* Cs2ZrO3 (Cmcm): r²SCAN theoretical largest energy gap near the Fermi level 4.441 eV, theoretical ε(lowest unoccupied) − ε(highest occupied) 4.441 eV
* cubic CaMgRuH6 (F-43m, cubic): PBEsol theoretical largest energy gap near the Fermi level 2.619 eV, theoretical ε(lowest unoccupied) − ε(highest occupied) 2.619 eV
* chalcopyrite ZnGeAs2 (I-42d): HSE06 theoretical largest energy gap near the Fermi level 1.040 eV, theoretical ε(lowest unoccupied) − ε(highest occupied) 1.040 eV [experiment: band gap 1.15 eV]
* Cd2Zn3S3Se2 (R3m), Al substituting for Cd (next to 4 S), 12.5% Al: HSE06 theoretical largest energy gap near the Fermi level 1.548 eV, theoretical ε(lowest unoccupied) − ε(highest occupied) 0.000 eV